Simulation summary

Crystal & Symmetry & Case & experiment & Method & Remark & E$_{surf}$ [J/m^2] \\
\hline
β-germanium(IV) nitride & - & (0001) surface, 7.7 Å thick & - & PET-OMat-S (machine-learned potential) & - & 2.0 \\
hexagonal Zn$_3$Sc & #194 & (0001) surface, 8.6 Å thick & - & PBE & doubtful: it includes the strain energy of another functional's geometry & 1.0 \\
rhombohedral Zn$_3$Cd$_2$S$_3$Te$_2$ & #160 & (11-20) surface, 4.1 Å thick & - & PBE+D3 & doubtful: it includes the strain energy of another functional's geometry & 0.3 \\
monoclinic TiHfGe$_2$ & #11 & (010) surface, 9.5 Å thick & - & PBEsol & - & 1.7 \\
trigonal AlGaInAs$_3$ & #156 & (11-20) surface, 8.3 Å thick & - & MACE-MPA-0 (machine-learned potential) & - & 0.5 \\
cubic strontium hexaboride & #221 & (110) surface, 14.8 Å thick & - & SCAN & doubtful: it includes the strain energy of another functional's geometry & 3.1 \\
cubic NiMoSi & #216 & (110) surface, 9.9 Å thick & - & PBE & - & 1.7 \\
orthorhombic W$_2$TaTi & #35 & (010) surface, 6.9 Å thick & - & PBE & - & 2.7 \\
PdNiSi2 & Pmn21 & (010) surface, 10.7 Å film & - & PBEsol & - & 1.9 \\
tetragonal Co$_2$Fe & #139 & (001) surface, 15.9 Å thick & - & PBEsol & - & 3.1 \\
tetragonal ZnBaPF & #129 & (100) surface, 8.3 Å thick & - & r2SCAN & doubtful: it includes the strain energy of another functional's geometry & 0.7 \\
monoclinic ScYN$_2$ & #12 & (010) surface, 8.3 Å thick & - & PW91 & doubtful: it includes the strain energy of another functional's geometry & 2.3 \\
orthorhombic iridium monosilicide & - & (001) surface, 6.3 Å thick & - & PET-OMat-S (machine-learned potential) & - & 1.9 \\
orthorhombic Al$_3$PAsSb & #44 & (010) surface, 6.2 Å thick & - & PBE & - & 0.7 \\
face-centered cubic aluminum & - & (110) surface, 5.7 Å thick & Al (Fm-3m): mean surface energy 1.14 J/m² (at 23-32% of melting temperature, possibly oxidized surface, void annealing) & vdW-DF-cx & - & 1.2 \\
ZrO2 & P42/nmc & (100) surface, 9.0 Å film & ZrO2 (tetragonal, P42/nmc): mean surface energy 0.9 J/m² (powder, nanostructure, surface enthalpy, nanocrystalline, area from XRD crystallite size, oxide melt solution calorimetry) & r2SCAN & - & 1.6 \\
tetragonal Li$_2$ClF & #123 & (110) surface, 9.5 Å thick & - & SevenNet-l3i5 (machine-learned potential) & doubtful: the cells may differ in a second way, such as a distortion that only some of them made, so their differences needn't come from the stated change & -0.2 \\
wurtzite zinc(II) oxide & - & (10-10) surface, 5.7 Å thick & - & PBE & - & 0.8 \\
WC-type molybdenum mononitride & #187 & (11-20) surface, 7.2 Å thick & - & PET-OMat-S (machine-learned potential) & - & 1.7 \\
rhombohedral NiCo & #166 & (10-10) surface, 4.9 Å thick & - & optB88-vdW & - & 2.9 \\
monoclinic cobalt aluminide & #12 & (001) surface, 15.5 Å thick & - & LDA & doubtful: it includes the strain energy of another functional's geometry & 2.3 \\
tetragonal InAu & #123 & (110) surface, 7.8 Å thick & - & PET-OMAD-S (machine-learned potential) & - & 0.5 \\
wurtzite zinc(II) selenide & #186 & (11-20) surface, 6.0 Å thick & ZnSe (F-43m): surface energy 0.6 J/m² ((110) face, fracture energy, fracture experiments) & PBEsol & - & 0.4 \\
rock salt nickel hydride & - & (001) surface, 7.4 Å thick & - & PW91 & doubtful: it includes the strain energy of another functional's geometry & 1.2 \\